## IrSn2 in Fm-3m, (111) surface, 14.7 Å film
DFT (PBEsol) results
surface energy per unit area: 0.88 J/m²

## Ti<sub>3</sub>CN<sub>2</sub> in C2/m, (100) surface, film 13.5 angstroms in thickness
PET-OMat-S (machine-learned potential) results
surface energy per unit area: 3.14 J/m²

## AlBN<sub>2</sub> in P3m1, (11-20) surface, film 8.6 angstroms in thickness
PET-OMAD-S (machine-learned potential) results
surface energy per unit area: 0.98 J/m²

## orthorhombic CaCl2 in Pnnm, (010) surface, 9.7 Å film
DFT (PBE) results
surface energy per unit area: 0.23 J/m²

## sodium niobium oxide (NaNbO<sub>3</sub>) in R3c, (11-20) surface, film 5.5 angstroms in thickness
BLYP results
remark: doubtful: it includes the strain energy of another functional's geometry
surface energy per unit area: 0.67 J/m²

## L10 NiZn in P4/mmm, (110) surface, 9.6 Å film
WC results
remark: doubtful: it includes the strain energy of another functional's geometry
surface energy per unit area: 1.89 J/m²

## titanium vanadium germanide (TiVGe<sub>4</sub>) in F222, (110) surface, film 4.2 angstroms in thickness
DFT (PBEsol) results
surface energy per unit area: 1.22 J/m²

## Ta-Cu compound TaCu in R-3m, (10-10) surface, film 6.4 angstroms in thickness
DFT (PBEsol) results
surface energy per unit area: 1.96 J/m²